{"formula": "Sb4Se3Te3", "sg": "P1", "case": "Te_Sb^0 (site 3 of 4), vs. pure elements, 30 atoms/cell", "xc": "PBE", "ΔEf [eV]": 1.02}